At the r²SCAN level, the (100) surface of LaFeIrSi2 (I-4m2) (8.1 Å film) shows a surface energy of 1.62 J/m2.
At the r²SCAN level, the (101) surface of Mg2Zr2Zn (I4/mmm) (9.3 Å film) shows a surface energy of 1.65 J/m2.
At the r2SCAN+SOC level, a (10-10) slab of hexagonal Hf5MoN6 (P-62m, hexagonal) (4.6 Å thin film) (remark: doubtful: it includes the strain energy of another functional's geometry) shows a surface energy of 2.68 J/m2.
According to r2SCAN+rVV10, a (010) slab of monoclinic Sc3AsTe (P2_1/m, monoclinic) (5.9 Å thin film) has a surface energy of 1.38 J/m2.
According to GGA-PBEsol, the (11-20) surface of Ga4AlN2P3 (R3m) (3.6 Å film) has a surface energy of 0.47 J/m2.
At the r²SCAN level, a (010) slab of orthorhombic Mn2Co3Al (Cmmm, orthorhombic) (11.9 Å thin film) shows a surface energy of 2.73 J/m2.
At the HSE06 level, a (110) slab of cubic VW (Fd-3m, cubic) (8.7 Å thin film) (remark: doubtful: it includes the strain energy of another functional's geometry) shows a surface energy of 3.23 J/m2.
At the MACE-MPA-0 (machine-learned potential) level, the (101) surface of Mg4NiCu (P4/mcc) (6.0 Å film) shows a surface energy of 0.91 J/m2.
According to r²SCAN, a (11-20) slab of rhombohedral CdInPS (R3m, rhombohedral) (6.2 Å thin film) has a surface energy of 0.62 J/m2.
According to HISS, a (10-10) slab of hexagonal Cu5In (P-62m, hexagonal) (15.9 Å thin film) (remark: doubtful: it includes the strain energy of another functional's geometry) has a surface energy of 1.46 J/m2.
At the r²SCAN level, a (100) slab of tetragonal CuGaAl (P4/nmm, tetragonal) (10.2 Å thin film) shows a surface energy of 1.23 J/m2.
At the r²SCAN level, a (11-20) slab of rhombohedral Ta2RuCoSi2 (R-3m, rhombohedral) (5.9 Å thin film) shows a surface energy of 2.13 J/m2.
At the GGA-PBEsol level, a (10-11) slab of rhombohedral HfAuN (R-3m, rhombohedral) (12.1 Å thin film) (remark: doubtful: the cells may differ in a second way, such as a distortion that only some of them made, so their differences needn't come from the stated change) shows a surface energy of 1.35 J/m2.
At the optPBE-vdW level, a (110) slab of monoclinic Ba2Sn3O8 (C2/m, monoclinic) (5.7 Å thin film) (remark: doubtful: it includes the strain energy of another functional's geometry) shows a surface energy of 0.87 J/m2.
According to optB86b-vdW, a (001) slab of tetragonal Ba2AgO4 (I4/mmm, tetragonal) (19.3 Å thin film) (remark: doubtful: it includes the strain energy of another functional's geometry) has a surface energy of 0.65 J/m2.
According to MACE-MPA-0 (machine-learned potential), a (10-10) slab of hexagonal YNi2In (P6_3/mmc, hexagonal) (11.3 Å thin film) has a surface energy of 1.45 J/m2.